DFT results

Ba3HfSn2O9 (P-3m1), In substituting for Sn, 1 in 6 | r2SCAN+D3(BJ) | largest spin moment on one atom: 0.065 μB
covellite copper(II) sulphide (No. 194) | HSE06 hybrid DFT | density of states within about 0.4 eV of the Fermi level: 0.234 states/eV per atom
Ca2LaAu2, (101) film, about 8 Å thick (on the ordered crystal's own axes), with Sr for the outermost Ca | rMS-RPBEl | work function: 2.5 eV
InSb2Se (No. 2) | OFR2 (remark: doubtful: it includes the strain energy of another functional's geometry) | formation energy: -0.2 eV/atom
YCoSi (No. 129), (1 0 0) slab, 3.9 Å film | PBEsol+DMFT | largest lasting moment of a d shell in the paramagnet: 0.178 μB | largest instantaneous moment of a d shell: 1.384 μB | mass enhancement of the quasiparticles: 1.172
TaMoS4 (Pmma), sheet, 2 layers | r2SCAN+D3(BJ) | mean distance to the nearest neighbour: 2.423 Å | height between the outermost atoms: 9.222 Å | mean spacing of the layers: 6.114 Å
chalcopyrite AISe (No. 122), platinum substituting for indium, 1 in 8 | r2SCAN meta-GGA | lattice constant a: 6.156 Å | lattice constant c: 11.62 Å | mean distance from the doped site to its 4 nearest neighbours: 2.449 Å | change in volume per atom: -1.948 %
HfTi3Se8 (P1) | DFT (PBEsol) | volume: 20 Å³/atom
VO2 (vanadium(IV) oxide), (110) film, about 13 Å thick | DFT (PBEsol) | net magnetic moment: 0.3 μB/atom
VW, (001) film, about 9 Å thick ({110} on the underlying cubic axes), with Ti for the outermost V | MS-PBEl | work function: 4.8 eV
Ni2Zn3Sn2 (No. 194), neutral vacant zinc site (9-fold site), 42-atom cell, from the pure elements | SevenNet-l3i5 (machine-learned potential) | formation energy: 1.0 eV
Mg3ZrCu8 (No. 156), iron substituting for copper (site 1 of 4), 1 in 24 | HSE06 hybrid DFT | substitution energy: 0.6 eV
V4Cr2Mn3 (P-3m1), (10-10) surface, 13.9 Å film | DFT (PBEsol) | surface energy: 3.6 J/m2
Sr2MgPt4Ga3 (No. 115), neutral vacant gallium site (8-fold site), 40-atom cell, from the pure elements | r2SCAN meta-GGA | formation energy: 1.8 eV
YIrSi (No. 62), neutral antisite iridium on the yttrium sublattice, 24-atom cell, from the pure elements | r2SCAN meta-GGA | formation energy: 2.3 eV
L12 PtNi3 (No. 221), (3 1 1) slab, 6.5 Å film | HISS (remark: doubtful) | net magnetic moment: 0.7 μB/atom
TiTaNi2Si2 (No. 38), (0 1 0) slab, 5.9 Å film | MVS | density of states within about 0.2 eV of the Fermi level: 0.684 states/eV per atom
Po6Bi5AsSe3 (No. 8) | r2SCAN+D3(BJ) | formation energy: -0.2 eV/atom
PuCu2Si2 (I4/mmm), (100) surface, 5.9 Å film | DFT (PBEsol) (remark: not the ground state) | mean distance to the nearest neighbour: 2.462 Å | distance between the film's outermost nuclei: 4.089 Å | shortest distance between two atoms: 2.314 Å
InAl2BAs4 (No. 160), (11-20) slab, 3.9 Å film | DFT (PBEsol) | ionization energy: 5.3 eV
Ga6AlBAs8 (No. 6), neutral hydrogen interstitial, 32-atom cell | r2SCAN meta-GGA | largest shift of a host atom: 0.559 Å
AsSe2 (No. 12) | r2SCAN+D3(BJ) | volume: 25 Å³/atom
GeSiC (No. 109), (1 1 0) slab, 4.7 Å film | r2SCAN+SOC | calculated band gap: 0.7 eV
CaMgIn (No. 189), (10-10) slab, 13.8 Å film | vdW-DF2 | work function: 2.6 eV